Calculated properties

When a Si-for-Hf substitution in polar orthorhombic hafnia (space group Pca2₁) (charge -1, spin 1/2, about C1 symmetry, nucleus: O with 1 Si at 1.68 Å and 2 Hf at 2.17 to 2.22 Å, 1.68 Å from the atom with the most spin) is calculated with PBEsol on HSE06 geometries (remark: the electron may be partly the host's own), the isotropic ¹⁷O hyperfine coupling a is -65.6 MHz, the axial ¹⁷O hyperfine coupling b (A∥ = a + 2b) is -9.91 MHz and the net spin on the atom (in its Voronoi cell) is 0.065 electrons. When a vacancy–Si defect pair (V_O–Si_Al) in α-aluminum oxide (space group R-3c) (charge 0, spin 1/2, about C1 symmetry, nucleus: O with 4 Al at 1.83 to 2.02 Å, 4.35 Å from the atom with the most spin) is calculated with PBEsol on HSE06 geometries (remark: this charge is never the stable one), the isotropic ¹⁷O hyperfine coupling a is -79.4 MHz, the axial ¹⁷O hyperfine coupling b (A∥ = a + 2b) is -7.02 MHz, the quadrupole coupling eQVzz/h of ¹⁷O is 2.21 MHz and the net spin on the atom (in its Voronoi cell) is 0.053 electrons. When a N-for-O substitution in alpha-quartz silicon dioxide (space group P3₂21) (charge 0, spin 1/2, about C1 symmetry, nucleus: O with 2 Si at 1.61 Å, 2.66 Å from the atom with the most spin) is calculated with r²SCAN on HSE06 geometries (remark: in a test radical the isotropic part was over 25% off the all-electron value), the isotropic ¹⁷O hyperfine coupling a is -13.8 MHz and the axial ¹⁷O hyperfine coupling b (A∥ = a + 2b) is -5.74 MHz. We ran HSE06 on a titanium–oxygen divacancy (V_Ti–V_O) in anatase titania (space group I4₁/amd) (charge -1, spin 1/2, about Cs symmetry, nucleus: O with 3 Ti at 1.94 to 1.98 Å, 2.65 Å from the atom with the most spin, mean of 2 alike) (remark: this charge is never the stable one) and found that its isotropic ¹⁷O hyperfine coupling a is -10.7 MHz, its axial ¹⁷O hyperfine coupling b (A∥ = a + 2b) is -6.91 MHz, its quadrupole coupling eQVzz/h of ¹⁷O is -1.21 MHz, its field-gradient asymmetry η is 0.40, its net spin on the atom (in its Voronoi cell) is 0.039 electrons and its net s spin on the atom (in its PAW sphere) is 0.002 electrons. We ran HSE06 on a Cu-for-Zr substitution in monoclinic zirconium dioxide (charge +2, spin 3/2, about C1 symmetry, nucleus: O with 3 Zr at 2.08 to 2.16 Å, 6.09 Å from the atom with the most spin) (remark: a lower, rearranged state exists; the ground state is unsure) and found that its isotropic ¹⁷O hyperfine coupling a is -2.98 MHz, its axial ¹⁷O hyperfine coupling b (A∥ = a + 2b) is -2.81 MHz, its quadrupole coupling eQVzz/h of ¹⁷O is -1.43 MHz, its field-gradient asymmetry η is 0.40, its net spin on the atom (in its Voronoi cell) is 0.048 electrons and its net s spin on the atom (in its PAW sphere) is 0.001 electrons. When interstitial O in hexagonal lanthana (space group P-3m1) (charge -1, spin 1/2, about C2h symmetry, nucleus: O with 6 O at 2.45 to 2.63 Å and 6 La at 2.65 to 2.69 Å, part of the defect and with the most spin) is calculated with DD-PBE0 on HSE06 geometries (remark: this charge is never the stable one), the isotropic ¹⁷O hyperfine coupling a is -37.7 MHz, the axial ¹⁷O hyperfine coupling b (A∥ = a + 2b) is -115 MHz, the quadrupole coupling eQVzz/h of ¹⁷O is -13.9 MHz and the net spin on the atom (in its Voronoi cell) is 0.759 electrons. When Cu on In's site in bixbyite In2O3 (space group Ia-3) (charge 0, spin 1, on the In site with 6 O at a mean 2.18 Å, about S6 symmetry, nucleus: O with 1 Cu at 2.06 Å and 3 In at 2.16 to 2.22 Å, 2.06 Å from the atom with the most spin, mean of 6 alike) is calculated with r²SCAN on HSE06 geometries (remark: in a test radical the isotropic part was over 25% off the all-electron value), the isotropic ¹⁷O hyperfine coupling a is -25.8 MHz and the axial ¹⁷O hyperfine coupling b (A∥ = a + 2b) is -13.0 MHz. When a vacancy–C defect pair (V_O–C_O) in ordered Hf₀.₅Zr₀.₅O₂ (space group Pc) (polar orthorhombic phase, Hf and Zr in alternate (001) planes, charge +1, spin 1/2, on the O site with 2 Hf and 2 Zr at a mean 2.19 Å and the O site with 2 Hf and 2 Zr at a mean 2.19 Å, about C1 symmetry, nucleus: O with 2 Hf at 2.04 to 2.13 Å and 1 Zr at 2.14 Å, 2.84 Å from the atom with the most spin) is calculated with PBEsol on HSE06 geometries (remark: this charge is never the stable one), the isotropic ¹⁷O hyperfine coupling a is -6.00 MHz, the axial ¹⁷O hyperfine coupling b (A∥ = a + 2b) is -6.44 MHz, the quadrupole coupling eQVzz/h of ¹⁷O is 1.11 MHz and the net spin on the atom (in its Voronoi cell) is 0.045 electrons.